DFT results

Q: What does PBEsol ΔSCF on r2SCAN+rVV10 geometries give for a surface Ru atom (bonded to H, 6 Al and 4 Ru, and to C of the adsorbate; 0.1 Å above the adsorbate-free surface's top heavy atom) beside intact adsorbed HCHO on bare RuAl(110) (coverage 1.00 per nm²) (remark: its lab check passed, but had no case like this; its calibration, in a metal, may not carry over)?
A: The core-level Ru 3d5/2 binding energy (from the Fermi level, calibrated to one measured line) is 278.88 eV.